Cu2Cr3AsS8 in R-3m, #166, neutral Cr_Cu, 28-atom cell / r²SCAN / DOS near EF (about ±0.4 eV) 0.272 states/eV per atom / spin polarization around the Fermi energy 50.77 % / total magnetic moment per cell 19.52 Bohr magnetons / largest on-site spin moment 2.998 Bohr magnetons
Ti2SnN (11-20) surface in R3m, #160, 7.7 Å film / HSE12s (remark: doubtful: it includes the strain energy of another functional's geometry) / surface energy 1.47 J m⁻²
Ca2LaTaO6 in R-3 / CAM-B3LYP / computed widest gap in the density of states around EF 8.504 eV / computed occupied-unoccupied gap 8.504 eV
KCrO2 in P63/mmc, (11-20) surface, 6.1 Å film / r²SCAN+rVV10 (remark: not the ground state; doubtful: it includes the strain energy of another functional's geometry) / surface energy 1.35 J m⁻²
MgYRh (10-10) surface in P-62m, #189, 18.8 Å film / r²SCAN+SOC (remark: doubtful: it includes the strain energy of another functional's geometry) / surface energy 1.22 J m⁻²
SiBiTe3 in P-31m, #162 / MACE-MPA-0+D3(BJ) (machine-learned potential) / E_form -0.18 eV atom⁻¹
Zr3Ti3GeSi2 in P31m, #157 / PBEsol+DMFT / largest local d moment surviving at long times in the paramagnet 0.141 Bohr magnetons / largest instantaneous d-shell magnetic moment 1.633 Bohr magnetons
GaAlSe3 in R3c, (11-20) surface, 9.7 Å film / HSE (remark: doubtful: the cells may differ in a second way, such as a distortion that only some of them made, so their differences needn't come from the stated change) / electron affinity (EA) 4.10 eV
wolframite-type FeVO4, neutral O_i, 24-atom cell, from the pure elements / r²SCAN (remark: not the ground state) / defect formation energy 2.54 eV
Ta5W2 in R-3m, #166 / r²SCAN / atomic volume 17.3 Å^3/atom
Y2ScZn in P4mm, #99 / LDA / computed band gap 0.00 eV
La2Ir4AsP3 in P-4m2, #115, Si_As, 1 in 4 / r²SCAN+SOC (remark: doubtful: it includes the strain energy of another functional's geometry) / energy of substitution -0.64 eV
Mg4Sn3Ge3O16 in P3m1, #156, neutral Vac_Mg (site 2 of 4), 26-atom cell, from the pure elements / r²SCAN / defect formation energy 10.50 eV
ZrPd14In in P4/mmm, #123, neutral Vac_Pd (site 1 of 5), 32-atom cell / LDA / DOS near EF (about ±0.4 eV) 1.088 states/eV per atom
Fe3Al2Si3 in P-1, #2, Cu_Al (13-fold site), 1 in 8 / r²SCAN / a 4.565 Å / lattice constant b 6.250 Å / lattice constant c 7.397 Å / mean distance between the dopant and its 13 nearest neighbours 2.647 Å / relative change in mean atomic volume -0.221 %
Pd5Zn2Al (100) surface in I4/mmm, #139, 8.0 Å film / r²SCAN / surface energy 1.54 J m⁻²
Sc6C2Bi3 in I4/mmm, #139 / HSE12s / DOS near EF (about ±0.4 eV) 0.292 states/eV per atom
Ga8P2As3Sb3 in Pm, #6, Sn_Ga (site 1 of 8), 1 in 16 / GGA-PBEsol / energy of substitution 0.93 eV
RbReO4 (001) surface in I41/a, #88, 16.2 Å film / GGA-PBEsol / ionisation energy 7.56 eV
YB2C2 (101) surface in I4/mcm, #140, 6.4 Å film / r²SCAN+D3(BJ) / DOS near EF (about ±0.2 eV) 0.315 states/eV per atom
HfSnS2Te2 in Imma, #74, Sb_Te, 1 in 8 / GGA-PBEsol / DOS near EF (about ±0.4 eV) 0.335 states/eV per atom
Ca2ZnGa3Al4 in P-4m2 / r²SCAN / DOS near EF (about ±0.4 eV) 0.226 states/eV per atom
CaAuAl2 in Cmcm, Pb substituting for Al, 1 in 16 / PET-OMAD-S (machine-learned potential) / energy of substitution 0.54 eV
Zr2PdGe2 in P4/mbm, #127, neutral Ge_Pd, 30-atom cell / PBEsol+DMFT / largest local d moment surviving at long times in the paramagnet 0.031 Bohr magnetons / largest instantaneous d-shell magnetic moment 0.778 Bohr magnetons